First-principles data

compound	space group	theory	result
Si2C2H3Cl5	P-1, triclinic	r2SCAN+rVV10 shifted to the HSE06 gap	onset of direct absorption at 1 per μm 6.67 eV; calculated onset above band gap 0.22 eV; onset of direct absorption at 10 per μm 7.64 eV; direct absorption at 589 nm 0.00 per μm; efficiency of an ideal solar cell 0.5 μm thick by direct absorption 0.0 %
RbAg2BiCl6	R3, rhombohedral	r2SCAN shifted to the HSE06 gap + spin-orbit coupling	refractive index at long wavelengths 1.95; electronic permittivity 3.82; refractive index at 589 nm 2.03; birefringence at long wavelengths 0.021; birefringence at 589 nm 0.029; Abbe number 14
HfCuGa5	P4/mmm, tetragonal	DFT (r2SCAN)	resistivity times mean free path along worst axis 12.9 ×10⁻¹⁶ Ω m²
Ca2NiH6	Fm-3m	DFT (r2SCAN)	volume 9.5 Å³/atom